* otherwise adsorbate-free AlSb(110) surface, reaction C2H5* → C2H5(g) (desorption of a radical) at a surface Al atom, a neighbouring Sb bears nothing, 1.61 nm² cell: rev-vdW-DF2//r2SCAN+rVV10 (remark: not checked against measurements) desorption energy (E$_{des}$) 1.61 eV